Simulation summary

| Compound | Space group | Case | Functional | Remark | Result |
|---|---|---|---|---|---|
| NbGaF6 | P312 | neutral F vacancy, 24-atom cell | HISS | doubtful | theoretical largest energy gap near the Fermi level 3.734 eV |
| CuAsSe<sub>2</sub>(100) surface | #33 | 11.4 Å thick | HISS | doubtful: the cell's symmetry or starting geometry may have kept it from a lower structure | theoretical energy band gap 0.82 eV |
| BaYCo2O5 | P4/mmm, No. 123 | neutral barium vacancy (V_Ba), 36-atom supercell | DFT (PBEsol) | - | D(E) averaged from about 0.4 eV below to about 0.4 eV above E<sub>F</sub> 0.706 states/eV per atom; spin polarisation near the Fermi level -46.75 %; net μ<sub>spin</sub> per cell 9.395 Bohr magnetons; highest spin magnetic moment among all atomic sites 0.977 Bohr magnetons |
| Cu4InGaAl2S8 | Amm2 | - | HSE06 hybrid DFT | - | heat of formation -0.81 eV per atom |
| Nb4WAl | C2/m | - | HSE12s | - | volume per atom 17.2 Å^3/atom |
| Rh5AgIn4 | P4/mmm | - | PET-MAD-S 1.6 (machine-learned potential) | - | arithmetic mean of the Voigt and Reuss shear moduli 59.51 GPa; E<sub>VRH</sub> 157.3 GPa; second-order elastic constant C<sub>11</sub> 188.6 GPa; second-order elastic constant C<sub>12</sub> 131.7 GPa; second-order elastic constant C<sub>13</sub> 118.8 GPa; second-order elastic constant C<sub>33</sub> 206.9 GPa |
| SnZrCl6 | R-3 | - | DFT (PBEsol) | - | a 6.498 Å; c 17.92 Å |
| ordered Si<sub>0.5</sub>Ge<sub>0.25</sub>Sn<sub>0.25</sub>(100) surface | #40 | 6.0 Å thick hydrogen-passivated film | DFT (PBEsol) | - | ionization potential 4.76 eV |
| MgKSbCl<sub>6</sub>(11-20) surface | #149 | 13.4 Å thick | PET-OMAD-S+D3(BJ) (machine-learned potential) | - | surface energy γ 0.31 J/m^2 |
| Co<sub>5</sub>Rh<sub>4</sub>(110) surface | #139 | 10.8 Å thick | r2SCAN meta-GGA | - | net spin moment 1.56 μB per atom |
| Rb2Pt3S4 | Fmmm | (110) surface, 11.0 Å film | HSE06 hybrid DFT | - | work function 4.18 eV |
| Zr<sub>3</sub>GeO<sub>8</sub> | #121 | Mo-for-Ge substitution, substitution level 1/4 | TASK | - | net μ<sub>spin</sub> per cell 2.005 Bohr magnetons; highest spin magnetic moment among all atomic sites 1.735 Bohr magnetons |
| Sn2GeSi | P63mc | Bi substituting for Sn (next to 1 Ge and 3 Sn), 1 in 16 | v2-sregTM | - | D(E) averaged from about 0.4 eV below to about 0.4 eV above E<sub>F</sub> 0.262 states/eV per atom |
| ThSrK<sub>2</sub>Se<sub>4</sub> | #10 | Ce-for-Th substitution, substitution level 1/4 | r2SCAN meta-GGA | - | a 7.653 Å; unit cell dimension b 4.415 Å; c 8.008 Å; average distance from the impurity site to the 6 nearest atoms 2.905 Å; per-atom volume change ΔV/V<sub>0</sub> -0.423 % |
| IrBa<sub>2</sub>O<sub>4</sub> | #139 | Si-for-O substitution (next to 1 Ir), substitution level 1/20 | r2SCAN meta-GGA | - | D(E) averaged from about 0.4 eV below to about 0.4 eV above E<sub>F</sub> 0.483 states/eV per atom |
| ScIn3AlN5 | Imm2 | (100) surface, 6.9 Å film | HSE06 hybrid DFT | - | electron affinity χ 4.01 eV |
| AuPd<sub>2</sub>Hf | #123 | - | HSE06 hybrid DFT | - | theoretical energy band gap 0.00 eV |
| Sn<sub>2</sub>LaMg | #121 | Sr-for-La substitution (12-fold site), substitution level 1/8 | N12 | doubtful: it includes the strain energy of another functional's geometry | substitution energy 1.09 eV |
| tricopper germanide (Cu<sub>3</sub>Ge) | #139 | (100) surface, 3.7 Å thick | HISS | - | D(E) averaged from about 0.2 eV below to about 0.2 eV above E<sub>F</sub> 0.251 states/eV per atom |
| AgNiSe<sub>3</sub> | - | (010) surface slab, thickness t ≈ 12 Å (ordered-cell indices), Te substitution at the outermost Se sites | HSE06 hybrid DFT | - | theoretical energy band gap 0.00 eV |
| Y<sub>4</sub>Si<sub>3</sub>GeO<sub>14</sub> | #4 | - | r2SCAN meta-GGA | - | heat of formation -3.34 eV per atom |
| RhMnCl<sub>6</sub> | #5 | nanosheet, 2 ML | rev-vdW-DF2 | - | ionization potential 6.41 eV |
| Hg<sub>4</sub>S<sub>2</sub>SeTe | #121 | I-for-Te substitution, substitution level 1/4 | HSE06 hybrid DFT | doubtful: it includes the strain energy of another functional's geometry | substitution energy 0.16 eV |
| K2NaInSb2 | Cmce | neutral Sb vacancy (9-fold site), 24-atom cell | DD-RSH-CAM | doubtful | theoretical largest energy gap near the Fermi level 0.589 eV; theoretical HOMO-LUMO gap 0.589 eV |